bare W(110) surface, C atom (bonded to 3 H and Ga) of intact adsorbed GaMe3, coverage 0.88 per nm² by RPBE ΔSCF on r²SCAN+rVV10 geometries (remark: its lab check passed, but had no case like this; at best metastable, as a reacted form is lower) -> C 1s core-level binding energy (CLBE, Fermi-level reference, aligned to one measured peak) 283.41 eV
baddeleyite-type HfO2, (Y_Hf–Vac_O) defect complex, on the O site with 3 Hf neighbours at a mean 2.08 Å, net spin 0 μB at charge +1 and 1 μB at charge 0, in a metastable form at charge 0 by DFT-HSE06 (remark: the host also self-traps holes; such barriers missed their lab check, and real ones can be far lower) -> ΔEb for hole capture, q = 0 (classical, from potential energy curves along the configuration coordinate) 1.74 eV, Marcus barrier height for hole trapping at the defect with charge 0 1.32 eV
Si(110)/SiO2/HfO2 stack, O atom (bonded to 2 Si at 1.62 to 1.63 Å with an angle of 132°; 2.6 Å from the defect's centre; 2.2 Å into the amorphous SiO2 from the SiO2/HfO2 interface nearest the channel's upper face) at an O vacancy (charge 0; 1.0 Å into the amorphous SiO2 from the SiO2/HfO2 interface nearest the channel's upper face) in a stack by PBEsol ΔSCF on HSE06 geometries (remark: atoms' shifts narrowly missed their lab check; one small model of the interface) -> O 1s XPS peak shift on the binding-energy scale, measured from the mean position inside the defect-free amorphous SiO2 covering the top of the channel -0.10 eV, ΔEIS(O 1s) relative to the mean line in defect-free amorphous SiO2 on the channel's upper face 0.09 eV, final-state contribution to the O 1s core-level shift, referenced to the mean line in the defect-free amorphous SiO2 on the channel's upper face -0.19 eV
bare wurtzite ZnO(10-10), band of the Zn-O stretch of O bonded to Mo and Zn (mixed with the Zn-O stretch of O bonded to Mo and three Zn; one mode per cell) at the reacting site after the step MoO2Cl2 → MoO2Cl* + Cl*, 1.3 nm² cell by r²SCAN+rVV10 (remark: the product may have lower forms) -> d_avg of the bonds involved in the stretching mode 1.992 angstrom, longitudinal Cartesian force constant between the bonded atoms 3.4 eV/Å², participation of the named motion in the band 49 %
cubic Y2O3 (space group Ia-3), N on O's site next to a vacancy of Y, charge 0, spin 1, on the Y site with 6 O at a mean 2.28 Å, about C1 symmetry by r²SCAN on HSE06 geometries -> total spin population on the N atoms 1.32 electrons, total spin population on the O atoms 0.61 electrons, total spin population on the Y atoms 0.06 electrons
HfO2 on Si(001), O atom (bonded to 2 Si at 1.62 to 1.70 Å with an angle of 133°; 1.6 Å from the defect's centre; 0.1 Å into the Si from the interface) at a Si dangling bond (backed by two Si and one O) (charge +1; 0.9 Å into the Si from the interface) in a stack by r²SCAN ΔSCF on HSE06 geometries (remark: atoms' shifts narrowly missed their lab check; one small model of the interface) -> O 1s BE shift vs. the same atom without the defect 0.47 eV
an O vacancy near the interface of monoclinic HfO2(001) on amorphous SiO2, 0.8 Å into the monoclinic HfO2 from interface 2 by HISS (remark: one site in one model; the same calculation in HSE06 missed its lab check) -> defect level (+1/0) measured from the valence band edge of monoclinic HfO2 4.86 eV, defect level (0/-1) measured from the valence band edge of monoclinic HfO2 6.12 eV
Al1 C1 V2 (space group P6_3/mmc, hexagonal), vacancy-mediated Mo diffusion, on Al's site, paired with a vacancy of Al by RPBE on r²SCAN geometries (remark: not checked against measurements) -> impurity–vacancy binding energy (positive if attractive) -0.04 eV
bond-cleaving attack of HF, accompanied by HCl, on the Si–N bond of the Si3N4 cluster model Si(NHSiH3)(NH2)2-NH2 in water, 3 further explicit waters, etchant at 1 mol/L, its parts already together, an alternative to the lowest path found, associative path by ωB97M-V/SMD//B3LYP-D4 (remark: this method missed its lab check; ωB97M-V's Si-N barriers are far below those from measured etch rates) -> ΔG‡(25 °C, largest rise from reactants or any earlier minimum) 30.3 kJ/mol
a-InGaZnO4 surface with an areal OH density of 6.9 × 10¹⁴ cm⁻², reaction OH* + EtOH → OEt* + H2O (surface group's replacement), 1.16 nm² cell by rev-vdW-DF2//r²SCAN+rVV10 (remark: not checked against measurements; one patch of a glass that a learned potential made) -> pre-reaction adsorption energy (negative = energetically favorable) -0.92 eV, energy of reaction ΔEr (reactants and products both separated) 0.00 eV, energy of reaction ΔEr at the most favourable site studied (reactants and products both separated) -0.12 eV, E(adsorbed products before desorption) − E(separated reactants) -0.66 eV, desorption energy of the gaseous byproduct 0.66 eV
hydroxylated α-Al2O3(0001), with 15.3 bridging OH per nm², band of the C-C stretch of CH2 bonded to C and Ru (mixed with the C-C stretch of CH3 bonded to C; the lower in wavenumber of 2 such; one mode per cell) at the reacting site after the step Ru(dmbd)(CO)3 → Ru(dmbd)(CO)2* + CO (dmbd = 2,3-dimethylbutadiene), 1.4 nm² cell by r²SCAN+rVV10 (remark: not checked against measurements; the product may have lower forms) -> per-cell infrared absorption intensity for light polarized normal to the surface 4.3 km/mol
bare Ge(100), with buckled dimers (p(2×2)), I atom (bonded to Hf, and to Ge of the surface; I-Hf 2.75 Å, I-surface Ge 2.90 Å) of intact adsorbed HfI4, coverage 0.78 per nm² by r²SCAN on r²SCAN+rVV10 geometries -> net Bader charge of the iodine atom in the ground state -0.41 e, atoms-in-molecules (AIM) charge on I with the core vacancy present and its charge counted 0.09 e, adsorbate Bader electron gain in the core-hole state (overstates charge transfer) 0.35
Al3 Ta1 (space group I4/mmm, tetragonal), D022 structure, under a constant hydrostatic tension of 2 GPa, in tension along [001], other stresses relaxed, stress and strain counted from the hydrostatic state by DFT-r2SCAN (remark: past the first instability in r2SCAN) -> bond distance r_Ta–Al (bond with the largest elongation, ε_tensile = 15%) 3.105 angstrom, bond distance r_Ta–Al (bond with the largest elongation, ε_tensile = 17.5%) 3.146 angstrom, bond distance r_Ta–Al (bond with the largest elongation, ε_tensile = 20%) 3.187 angstrom, bond distance r_Ta–Al (bond with the largest elongation, ε_tensile = 22.5%) 3.229 angstrom, bond distance r_Ta–Al (bond with the largest elongation, ε_tensile = 25%) 3.272 angstrom, bond distance r_Ta–Al (bond with the largest elongation, ε_tensile = 27.5%) 3.315 angstrom
Rh (space group Fm-3m, cubic), pair of Mn atoms, each substituting for Rh,, 108-site supercell by PBEsol on rescaled r²SCAN geometries (remark: the same calculation in r2SCAN missed its lab check on indium's pairs in Cu and Ag) -> binding energy (most stable structure identified, positive for attraction and negative for repulsion) -0.006 eV
w-AlN, (Ti_Al–Zr_Al) defect complex, charge +1, spin 1/2, about Cs symmetry, nucleus: Zr with 5 N at 2.03 to 2.87 Å, part of the defect, 3.12 Å from the atom with the most spin by r²SCAN on HSE06 geometries (remark: not checked against measurements) -> CQ(⁹¹Zr) -20.1 MHz
reaction Sc(MeCp)3* → Sc(MeCp)2* + (MeCp)* on Al/Sc-terminated Al3Sc(111) precovered with 2.0 (MeCp) per nm², 2.03 nm² cell by optB88-vdW//rev-vdW-DF2 (remark: the same calculation in rev-vdW-DF2 missed its lab check on clean surfaces' barriers; the surface itself rearranges; the barrier may be too high, as the path starts above the reactants' lowest state; the layer rearranges into a higher form than its reference, and a lower one may exist; no saddle, and the path may rise further) -> maximum energy along the proposed reaction path, relative to the adsorbed reactant 0.46 eV